When BaCaFe4O7 (Cc) is calculated with r²SCAN+U, the magnetization M is 0.00 μB per atom. When the copper vanadium sulfide CuV₂S₄ (Fd-3m, cubic) is calculated with r2SCAN meta-GGA, the magnetization M is 0.43 μB per atom. We ran r2SCAN meta-GGA on orthorhombic CaVO₃ and found that its magnetization M is 0.20 μB per atom. When γ′-Cu₃Al is calculated with r2SCAN meta-GGA, the magnetization M is 0.00 μB per atom. When PbSnS2 (Pmc21) is calculated with r²SCAN+rVV10, the magnetization M is 0.00 μB per atom. We ran r2SCAN meta-GGA on intermetallic Sc₁₂Co₆Ga (Im-3, cubic) and found that its magnetization M is 0.05 μB per atom. When the barium aluminum oxide BaAl₄O₇ (C2/c, monoclinic) is calculated with r2SCAN meta-GGA, the magnetization M is 0.00 μB per atom. We ran r²SCAN+rVV10 on BaSi₂O₂N₂ (Pbcn, orthorhombic) and found that its magnetization M is 0.00 μB per atom.